DFT results

formula, symmetry, theory, "volume dependence of the magnetic moment, ∂ln m/∂ln V", bulk modulus of elasticity [GPa]
V3GaO8, Cm, r2SCAN+U, -0.28, 147
La3ZnSi2, Pnma, r2SCAN meta-GGA, 1.98, 50.1
Fe8Mn, I4/mmm, r2SCAN meta-GGA, 0.71, 155
Pa2C2S, C2/c, r2SCAN meta-GGA, 5.48, 117
Cu2Sb-type manganese aluminum germanide, P4/nmm, r2SCAN meta-GGA, 1.51, 109
PtY3N, Cmcm, r2SCAN meta-GGA, 0.66, 104
PdRhLaP2, P4/nmm, r2SCAN meta-GGA, 2.45, 142
In3Ti3Sc, P6_3/m, r2SCAN meta-GGA, 1.44, 85.6
Zr5MgSc2, Amm2, r2SCAN meta-GGA, 4.19, 75.8
V2MnTe4, C2/m, r2SCAN meta-GGA, 0.28, 52.4
Sn2In3CoLa3, P-62m, r2SCAN meta-GGA, 1.26, 61.5
Eu2Ge, Pnma, r2SCAN meta-GGA, -0.01, 31.9
Fe11Si5, Pm-3m, r2SCAN meta-GGA, 1.61, 234
Ni4Pd5, Immm, r2SCAN meta-GGA, 0.45, 178
Ga4Fe3, C2/m, r2SCAN meta-GGA, 0.90, 124
Mo2MgO4, Cm, r2SCAN+U, 0.55, 118
FeBi3Ba4O12, Im-3m, r2SCAN+U, 0.18, 129
Co2FeMgC, C2/m, r2SCAN meta-GGA, 1.33, 140
RuNiCrMo, Pmmm, r2SCAN meta-GGA, 4.02, 231
Mn5Mo5Si6, Amm2, r2SCAN meta-GGA, 1.68, 184
In2SrBa3, Pmc2_1, r2SCAN meta-GGA, 3.28, 16.0
Pt4MnCa2Ge3, P-4m2, r2SCAN meta-GGA, 0.53, 107
IrMnCr2N, Pmm2, r2SCAN meta-GGA, 1.24, 172
Nb3VTe8, P-6m2, r2SCAN+rVV10, 1.48, 29.8